Simulation summary

According to DFT (r2SCAN), a Ga atom (bonded to 5 O; 3.72 Å from the defect) at interstitial H (charge -1; as H on metal; nearest metals Zn at 1.7 Å, In at 1.9 Å, Zn at 2.6 Å, Ga at 2.8 Å and Ga at 3.0 Å) in a-InGaZnO4 model prepared by cooling at 270 K/ps (remark: such values missed their lab check; a learned potential made the glass; usually not the lowest form at this charge) has a C_Q(⁷¹Ga) of -10.2 MHz and an electric-field-gradient (EFG) asymmetry η of 0.58.